Computed values

cubic Cu (copper) (space group Fm-3m, cubic), W_Cu-H_i pair, 108-site supercell, pair separation 1.88 Å, 4 common host neighbors, H coordinated by 5 Cu
functional: r2SCAN meta-GGA
shortest hydrogen-copper distance: 1.83 Å